Computed values

PBEsol (partly with r2SCAN force constants) + T-matrix and Boltzmann transport run on diamond (C), point defect Sn_{C}, charge state q = 0 (remark: the same calculation in r2SCAN missed its lab check; from a small supercell, whose images affect the defect strongly) finished: lattice thermal conductivity at 300 K (1e17 defects/cm³) = 2280 W/(m K), lattice thermal conductivity at 300 K (1e18 defects/cm³) = 2110 W/(m K), lattice thermal conductivity at 300 K (1e19 defects/cm³) = 1430 W/(m K), lattice thermal conductivity at 300 K (1e20 defects/cm³) = 466 W/(m K)
r2SCAN-D4//ωB97X-D3(BJ) run on gas-phase dissociative ionization e⁻ + Se(NMe2)(OH) → Se(OH) + NMe2⁺ + 2 e⁻ (remark: not checked against measurements; a ground state's spin is unsure; the ion is taken intact, though it has a lower isomer) finished: thermochemical threshold energy at 0 K = 10.68 eV
transition-state theory on PBE0-D3(BJ) on r2SCAN+rVV10 geometries run on OSG network (SiCOH) of composition Si27C18O45H54 with 1.5 silicon atoms per CH3 group, one CO molecule (remark: not checked against measurements; the glass is a bond-switching model; uncertain by an order of magnitude or more; a real film may be far more permeable; in some cells a lower path may be missing, or the top is approximate, as no saddle converged, or one of the path's saddles is unconfirmed, so the barrier may be too low) finished: log10 of the permeability in mol/(m s Pa) (dilute gas, 25 °C, median over 5 cells) = -18.0, log10 of the permeability in mol/(m s Pa) (dilute gas, 200 °C, median over 5 cells) = -16.8, log10 of the permeability in mol/(m s Pa) (dilute gas, 400 °C, median over 5 cells) = -16.1
transition-state theory on r2SCAN+rVV10 run on bare tungsten(110), reaction Mo(PhEt)2 → C16H19Mo* + H* (by C-H scission; Mo(PhEt)2 = bis(ethylbenzene)molybdenum) at a full inhibitor layer of 3-hexyne (bound by hexyne → C6H9* + ½ H2; 3.4 per nm²), surface cell area 1.48 nm², p = 10 Pa (remark: not checked against measurements; with estimated vibrations) finished: Arrhenius activation energy of the reaction from the adsorbed state (250 °C) = 1.64 eV, log10 of the prefactor of the reaction from the adsorbed state in s⁻¹ (250 °C) = 11.6, log10 of the rate constant of the reaction from the adsorbed state in s⁻¹ (250 °C) = -4.2, log10 of the reverse rate constant in s⁻¹ (250 °C) = 7.2
LAK on r2SCAN geometries run on amorphous indium gallium zinc oxide with an atomic ratio of In:Ga:Zn = 1:3:2, Zn atom (bonded to 4 O; 2.35 Å from the defect) at interstitial H (charge +1; as a hydroxyl; nearest metals Zn at 2.2 Å, Zn at 2.4 Å, Ga at 2.4 Å, Zn at 2.5 Å and Zn at 2.5 Å) (remark: such values missed their lab check; a learned potential made the glass) finished: quadrupole coupling C_Q of ⁶⁷Zn = -6.8 MHz
r2SCAN run on S substituting for Mo at the coincidence interface of tetragonal MoSi2(110) with Si-terminated 3C-SiC(111), one solute atom per 0.71 nm², matched at 4:9 surface cells, rotated by 0.1°, SiC strained by -2% and -2.3% (remark: not checked against measurements; an idealized interface, with no sites tried inside the SiC; the solute relaxes over 1 Å off that site) finished: segregation energy from a substitutional site in bulk MoSi2 (negative if bound) (most stable site) = -4.19 eV
r2SCAN+rVV10 run on bare ruthenium(0001), reaction HfCp(NMe2)3 → C11H22HfN3* + H* (by C-H scission; HfCp(NMe2)3 = (cyclopentadienyl)tris(dimethylamido)hafnium) at a full inhibitor layer of diethyl sulfide (bound by Et2S → C2H5S* + C2H5*; 2.5 per nm²), surface cell area 1.57 nm² (remark: an unconfirmed saddle; the inhibitors move aside, over an unknown barrier) finished: reacting C-H distance at the transition state = 1.64 Å, reacting H-Ru distance at the transition state = 1.73 Å, reacting C-Ru distance at the transition state = 2.43 Å
rev-vdW-DF2 run on single Sn adatom on a free-standing pristine 1H-NbS2 monolayer, adsorption site, 48-atom periodic sheet finished: work function (on the atom's side) = 5.46 eV
r2SCAN run on N1 Ti1 [Fm-3m, no. 225], point defect Pd_{Ti} (remark: not checked against measurements) finished: solution energy (against bulk Pd and bulk Ti) = 6.18 eV
ωB97M-V//ωB97X-D3(BJ) run on gas-phase dissociation MoO2Cl2(SMe2) → MoOCl2(SMe2) + O (remark: not checked against measurements; a ground state's spin is unsure) finished: bond dissociation energy at 0 K = 5.17 eV
r2SCAN run on C interstitial at the asymmetric Σ27 (1 -4 1)/(-11 -4 5) grain boundary in fcc Cu (35.4° misorientation), site no. 10 of 65 in order of increasing energy from a machine-learning potential, 1.23 solutes per nm² (remark: not checked against measurements) finished: segregation energy from its most stable site in bulk Cu (negative if bound) = -0.79 eV
PBEsol run on monoclinic (P21/c) HfO2 with Y on 12.5% of the cation sites, Ti on 6.25% of the cation sites and compensating vacancies on 3.12% of the O sites, stress-free, one quasi-random Hf26Y4Ti2O62 cell finished: mean static permittivity (at fixed strain) = 18.9, lowest principal static permittivity (at fixed strain) = 15.5, middle principal static permittivity (at fixed strain) = 19.6, highest principal static permittivity (at fixed strain) = 21.8